Calculated properties

[RPBE//r²SCAN+rVV10] clean GaAs(001)-c(4×4)β, neutral S atom on As's site, 1.28 nm² cell (remark: r2SCAN+rVV10 missed its lab check; includes a rearrangement of the surface; may include the trapping of the dopant's carrier): segregation energy from the eighth atomic layer to the second atomic layer (a fourfold site next to two anions) (negative if favourable) = -0.05 eV, segregation energy from the eighth atomic layer to the second atomic layer (a threefold site next to one anion) (negative if favourable) = -0.51 eV